Within a mean-field microkinetic model on r2SCAN+rVV10//rev-vdW-DF2 (worse than guessing on published processes), thermal ALD of TaN on N-terminated ε-TaN(10-11) from TaF5, then (CH3)3CNH2 (doses: 10 Pa for 2 s then 100 Pa for 10 s, with 5 s purges) (remark: this model missed its lab check; the model lacks some of a nitride's states, so a lack of growth may be false; no growth of TaN, with solid C favoured; that may be false, as this functional puts deposition too far uphill; not yet steady) is found to have a net GPC (N, 300 °C) of 0.00 atoms/nm² and a net GPC (Ta, 300 °C) of 0.00 atoms/nm².